Simulation summary

Within DFT (PBEsol), a V_O defect in the Pt(111)–m-HfO2(010)–Pt(111) sandwich (2.1 Å from the electrode's outer plane at interface 1, at a site bonded to 2 Hf + 1 Pt, 9.4×10¹³ per cm²) (remark: one site in one model) is found to have a number of electrons transferred from the defect to the electrode (Bader) of 0.83. a vacant O site near the interface of the Hf0.5Zr0.5O2/SiO2 stack on the (001) face of Si (0.1 Å into the amorphous SiO2 from interface 1, the upper (001) face of Si against SiO2, at a site bonded to 2 Si) was studied in HSE06 hybrid DFT (remark: one site in one model), where its total spin magnetization in charge state 0 equals 0.00 μ_B and its nearest Si–Si spacing across the vacancy for q = 0 equals 2.49 Å.